Calculated properties

- Fe2CoNi (110) surface (P4/mmm, #123), 5.1 Å slab: DFT-PBE (remark: doubtful: it includes the strain energy of another functional's geometry) surface formation energy 2.53 J/m2
- LiC (010) surface (Immm, #71), 12.1 Å slab: PET-MAD-S 1.6 (machine-learned potential) surface formation energy 0.96 J/m2
- L12 MnNi3 (111) surface (Pm-3m, #221), 4.0 Å slab: DFT (LDA) (remark: doubtful: it includes the strain energy of another functional's geometry) surface formation energy 3.02 J/m2
- alpha-lead difluoride (001) surface (Pnma, #62), 15.3 Å slab: MACE-MPA-0 (machine-learned potential) surface formation energy 0.19 J/m2
- marcasite-type ruthenium diarsenide (100) surface (Pnnm, #58), 10.9 Å slab: PET-MAD-S 1.6 (machine-learned potential) surface formation energy 2.11 J/m2
- Si2CGe (11-20) surface (R3m, #160), 6.9 Å slab: optB86b-vdW (remark: doubtful: it includes the strain energy of another functional's geometry) surface formation energy 0.77 J/m2
- ordered In0.5Ga0.5N (11-20) surface (P3m1, #156), 6.7 Å slab: RPBE (remark: doubtful: it includes the strain energy of another functional's geometry) surface formation energy 1.12 J/m2
- ordered InP0.5Sb0.5 (11-20) surface (P3m1, #156), 6.6 Å slab: PET-MAD-S 1.6 (machine-learned potential) surface formation energy 0.47 J/m2
- alpha-germanium monotelluride (11-20) surface, 16.9 Å slab: DFT-r2SCAN (remark: doubtful: it includes the strain energy of another functional's geometry) surface formation energy 0.30 J/m2
- orthorhombic indium(II) sulfide (001) surface, 7.9 Å slab: DFT-PBE (remark: doubtful: it includes the strain energy of another functional's geometry) surface formation energy 0.13 J/m2
- WRuN (100) surface (P4/nmm, #129), 4.2 Å slab: DFT-r2SCAN (remark: doubtful: it includes the strain energy of another functional's geometry) surface formation energy 2.28 J/m2
- 4H-Ag (P63/mmc), (0001) surface, 7.0 Å film: SCC-DFTB (tight binding) (remark: doubtful: the k-mesh, or the interpolation on it, may be too coarse) surface formation energy 1.11 J/m2 [experimental value: Ag (Fm-3m): mean surface energy = 1.14 J/m²]
- YAlSi (110) surface (Cmcm, #63), 3.7 Å slab: DFT (LDA) (remark: doubtful: it includes the strain energy of another functional's geometry) surface formation energy 1.66 J/m2
- CdSnS2 (110) surface (P4/mmm, #123), 8.4 Å slab: PET-OMat-S (machine-learned potential) surface formation energy 0.19 J/m2
- ordered Hf0.5Zr0.5Si (010) surface (Pmc21, #26), 15.9 Å slab: BLYP (remark: doubtful: it includes the strain energy of another functional's geometry) surface formation energy 1.81 J/m2
- Mg2ZnO3 (10-10) surface (P-3m1, #164), 7.8 Å slab: rigid-ion Morse (force field) surface formation energy 2.77 J/m2
- ordered MgSe0.4Te0.6 (100) surface (C2/m, #12), 18.3 Å slab: DFT-r2SCAN surface formation energy 0.38 J/m2
- ordered AlP0.5As0.25Sb0.25 (11-20) surface (R3m, #160), 6.1 Å slab: PBEsol+D3(BJ) (remark: doubtful: it includes the strain energy of another functional's geometry) surface formation energy 1.05 J/m2
- PbSiC2 (11-20) surface (P3m1, #156), 5.1 Å slab: rSCAN (remark: doubtful: it includes the strain energy of another functional's geometry) surface formation energy 0.91 J/m2
- In5GaN6 (10-10) surface (P31m, #157), 15.6 Å slab: DFT-PBEsol surface formation energy 1.48 J/m2
- β-brass (CuZn) (Pm-3m, #221), (110) surface plane, 10.3 Å slab: MACE-MPA-0 (machine-learned potential) surface formation energy 1.04 J/m2
- Ta2W2TiC5 (110) surface (I4/mmm, #139), 8.8 Å slab: DFT-PBEsol surface formation energy 1.61 J/m2
- TiVSi4 (010) surface (Amm2, #38), 5.2 Å slab: DFT-PBE surface formation energy 1.89 J/m2
- Li4CaN2 (I41/amd), (110) surface, 6.6 Å film: MACE-MPA-0+D3(BJ) (machine-learned potential) surface formation energy 1.99 J/m2
- Ge3SSeTe (Cm), (010) surface, 4.0 Å film: DFT-PBEsol surface formation energy 0.27 J/m2
- HfPdSi (010) surface (Pnma, #62), 3.9 Å slab: DFT-PBEsol surface formation energy 2.23 J/m2
- rutile-type nickel difluoride (001) surface, 4.6 Å slab: MACE-MPA-0 (machine-learned potential) surface formation energy 1.38 J/m2
- face-centered cubic palladium (110) surface, 5.6 Å slab: DFT (LDA) (remark: doubtful: it includes the strain energy of another functional's geometry) surface formation energy 2.26 J/m2 [experimental value: Pd (fcc, Fm-3m): mean surface energy = 2.1 J/m²]
- ThRh2Si2 (100) surface (I4/mmm, #139), 6.1 Å slab: r²SCAN+SOC (remark: doubtful: it includes the strain energy of another functional's geometry) surface formation energy 2.00 J/m2
- epsilon-tantalum mononitride (10-11) surface (P-62m, #189), 7.3 Å slab: DFT-PBE (remark: doubtful: it includes the strain energy of another functional's geometry) surface formation energy 2.44 J/m2
- ordered Sc0.5Al0.5N (010) surface (Pna21, #33), 10.3 Å slab: DFT-PBEsol surface formation energy 1.86 J/m2
- magnesium telluride (MgTe) (P63mc, #186), (10-10) surface plane, 11.8 Å slab: PBE+D3 (remark: doubtful: it includes the strain energy of another functional's geometry) surface formation energy 0.55 J/m2